| Formula | Symmetry | Case | Functional | Remark | Result |
|---|---|---|---|---|---|
| theta-aluminum(III) oxide | No. 12 | vacant O site next to Hf on the Al site, charge 0, spin 1/2, on the Al site with 6 O at a mean 1.93 Å and the O site with 3 Al at a mean 1.79 Å, about Cs symmetry, nucleus: Al with 3 O at 1.78 to 1.83 Å, 2.86 Å from the atom with the most spin, mean of 2 alike | DFT-HSE06 | the isotropic part lacks core polarization | isotropic component of the aluminum-27 hyperfine interaction 203 MHz; axial part b of the aluminum-27 hyperfine interaction (A∥ = A_iso + 2b) 15.0 MHz |
| α-cristobalite SiO2(101) with a single-silanol density of 4.9 nm⁻² | - | band of the Si-O stretch of OH bonded to Si (2 modes per cell) at the reacting site after the step O-HfBr3* + NH3 → O-HfBr2(NH2)* + HBr (earlier: HfBr4 binds at O-H and loses Br as HBr), 1.6 nm² cell | rev-vdW-DF2 | such values missed their lab check in r2SCAN+rVV10; the product may have lower forms | harmonic band position averaged over modes with intensities as weights 942 1/cm |
| bare rutile TiO2(110) | - | ordered monolayer of the phosphonic acid C18H39O3P (R-PO(OH)2 → RPO3H* + H*, R = octadecyl, H* on a surface anion), 2.61 molecules per nm², 1 per cell | optB88-vdW on rev-vdW-DF2 geometries | this kind of calculation missed its lab check; sensitive to the slab's thickness; such changes were mostly too negative | WF shift vs. uncoated substrate (flat-band vacuum-level step) -1.18 eV |
| Cu(iPr-amd) adsorbed on Al/Cu-terminated θ-CuAl2(101) | - | iPr-amd: N,N'-diisopropylacetamidinate | rev-vdW-DF2 | - | smallest bond length between Cu of the adsorbate and Al of the surface 2.44 angstrom; shortest Cu-Cu bond length at the adsorbate/surface interface 2.60 angstrom; smallest bond length between N of the adsorbate and Al of the surface 1.95 angstrom; smallest bond length between N of the adsorbate and Cu of the surface 2.31 angstrom; maximum C-C bond length within the adsorbate 1.53 angstrom; intramolecular Cu–N bond length of the adsorbed species 2.00 angstrom |
| surface reaction HCHO_ads → CH2_ads + O_ads on Ir(111) with 7.8 × 10¹⁴ cm⁻² of preadsorbed CO | - | 1.03 nm² cell | rev-vdW-DF2 | the layer rearranges into a higher form than its reference, and a lower one may exist | stretched C-O bond length in the TS geometry (bond breaking) 2.15 angstrom; imaginary frequency of the transition state (magnitude, rigid slab) 359 1/cm; net QTAIM charge on the adsorbate in the transition state -0.68 e; ZPVE correction to the forward barrier height -0.06 eV |
| cubic diamond (carbon) | - | C interstitial, net spin 1 μB at charge +1 and 0 μB at charge 0 | DFT-r2SCAN | the spin is unsure; may be a broken-symmetry spin state; such values missed their lab check | ΔE_rel at q = +1, initial geometry q = 0 0.16 eV; S (q = +1, from the q = 0 geometry) 1.9; effective mode energy in charge state +1, one-dimensional +1/0 configuration coordinate 82 meV; ΔE_rel at q = 0, initial geometry q = +1 0.16 eV; S (q = 0, from the q = +1 geometry) 2.2; effective mode energy in charge state 0, one-dimensional +1/0 configuration coordinate 74 meV |
| hydroxylated wurtzite ZnO(0001), with 5.6 bridging OH per nm² | - | surface O atom (bonded to 2 H and Zn; donating an H bond to O; 0.6 Å above the adsorbate-free surface's top heavy atom) beside intact adsorbed acetylacetone (enol), coverage 0.92 per nm² | r2SCAN+rVV10 | the slab has an unscreened polarization field; at best metastable, as a reacted form is lower; a bond of the surface opens | d_min(O–H) 0.96 angstrom; d_max(O–H) 1.03 angstrom; O–Zn bond length 2.09 angstrom; H···O distance of the donated hydrogen bond 1.53 angstrom |
| Al(CH3)3 on Al-precovered Ru(10-15) (5.9 Al/nm²) | - | 1.35 nm² cell | optB88-vdW//rev-vdW-DF2 | the same calculation in rev-vdW-DF2 missed its lab check on clean surfaces; an adsorbed state may be short-lived; it may split as it lands; the clean surface was searched harder than the layer | coverage-induced change in adsorption energy from the clean surface (positive if weaker) 0.79 eV |
| monoclinic HfO2 | P21/c | Nb on Hf's site next to a vacancy of O, charge -1, spin 1, on the O site with 4 Hf at a mean 2.20 Å, about C1 symmetry, nucleus: Hf with 6 O at 2.00 to 2.27 Å, 3.28 Å from the atom with the most spin | r2SCAN on HSE06 geometries | hardly checked against measurements for such a metal; the isotropic part lacks core polarization | isotropic component of the ¹⁷⁷Hf hyperfine tensor -12.5 MHz; ¹⁷⁷Hf anisotropic hyperfine parameter b (A∥ = a + 2b) -0.97 MHz |
| InGaZnO4 in the amorphous state | - | O atom (bonded to 1 In, 2 Ga and 1 Zn; 3.33 Å from the defect) at an O vacancy with one H 3.5 Å away (charge -1; as H on metal; the missing O was bonded to 3 In and 1 Ga; the metals nearest to the vacant site are In at 1.6 Å, In at 1.8 Å, In at 2.2 Å, Zn at 3.5 Å and Ga at 3.6 Å) | DFT-r2SCAN | not checked against measurements; a learned potential made the glass; metals trap two of the electrons, and in HSE06 such forms are almost never as stable as charge +1; without the cell's charged background, about 0.2 eV higher per unit of positive charge; with the core hole its sign may differ | initial-state O 1s core-level shift (CLS) from the mean O binding energy in the defect-free film 0.36 eV; initial-state O 1s core-level shift (CLS) from the same atom's binding energy in the pristine structure 0.03 eV |
| reaction Rh(cod)(Cp)* + O* → Rh(Cp)* + cyclo[CH(O)CH2CH2CHCHCH2CH2CH]* on Rh(100) | - | cod: 1,5-cyclooctadiene | harmonic transition-state theory on r2SCAN+rVV10//rev-vdW-DF2 | the same calculation in rev-vdW-DF2 missed its lab check on barriers; the path may rise further; the barrier may be too low, as DFT didn't follow the whole path; only an estimate, as no saddle converged | log10 k_fwd (s⁻¹ per site, unit coverages) at 200 °C -11.7; log10 k_fwd (s⁻¹ per site, unit coverages) at 300 °C -7.3; log10 k_fwd (s⁻¹ per site, unit coverages) at 400 °C -4.2; log10 kb (s⁻¹ per site, unit coverages) at 300 °C -20.4 |
| amorphous indium gallium zinc oxide with an atomic ratio of In:Ga:Zn = 2:1:2 | - | O atom (bonded to 1 In, 1 Ga and 2 Zn; 2.97 Å from the defect) at an O vacancy holding two H (charge 0; as two H on metals; the missing O was bonded to 2 In and 1 Zn; nearest metals Zn at 2.0 Å, In at 2.1 Å, Zn at 2.9 Å, In at 3.1 Å and Zn at 3.4 Å) | LAK on r2SCAN geometries | such values missed their lab check; a learned potential made the glass; includes a lasting rearrangement of the glass; the sign means little, as η is near 1 | C_Q(¹⁷O) -1.65 MHz |
| β-phase Si3N4(0001) with mixed surface termination, 6.0 NH2 plus 6.0 NH per nm² | - | etch step (*N)2GeF2 + HF(g) → (*N)GeF3···*NH (HF adding across the Ge-N back bond; once the site has reacted with 1 HF; Ge in place of the reacting Si atom; the site also has a dative bond to *NH2), 1.50 nm² cell | ωB97M-V//r2SCAN+rVV10 | r2SCAN+rVV10 missed its lab check on barriers | intrinsic activation energy (relative to the adsorbed reactant) 0.73 eV; saddle-point energy relative to the separated reactants -0.01 eV; reverse barrier 0.53 eV |
| a Si vacancy near the interface of SiO2 on Si0.75Ge0.25(110) strained to Si | - | 8.5 Å into the Si0.75Ge0.25 from interface 2, at a site bonded to 1 Ge + 3 Si | DFT-HSE06 | one site in one model; shallow levels aren't counted; a nearby site is lower; a lower state of another sort isn't counted | stable charge state at the VBM of Si0.75Ge0.25 0.00 e; stable charge state for the Fermi level at the Si0.75Ge0.25 conduction band minimum -2 e |
| the aqueous cleavage of the Si-N bond of Si(NH2)2(OH)-NHSiH3 (a cluster model of silicon nitride) by OH⁻ | - | 2 further explicit waters, etchant at 1 mol/L, associative path | ωB97M-V/C-PCM//B3LYP-D4 | this method missed its lab check | Gibbs free energy of association of the separated reactants into the reactant complex at 25 °C -6.6 kJ/mol; free energy of TS1 (Si–O formation with H transfer) relative to the isolated reactants at 25 °C 49.2 kJ/mol; ΔG of the adduct intermediate with respect to the separate reactants at 25 °C 11.8 kJ/mol; Gibbs free energy of TS2 (Si–N bond cleavage with 2 H transfers) relative to the separated reactants at 25 °C 50.2 kJ/mol; ΔG of the product complex vs. separated reactants (25 °C) -34.6 kJ/mol |
| HfO2:(Y,H) in the polar Pca2₁ phase, 3.12% cation-site Y and 1.56% anion-site H | - | stress-free, one quasi-random Hf31YO63H cell, uniform polarization reversal with the polar and spacer layers swapping roles | DFT-PBEsol | not checked against measurements | energy difference between the reversed and initial states at fixed dopant positions 10.3 meV per formula unit; ½ΔP on switching, c-axis component 52.9 μC/cm2 |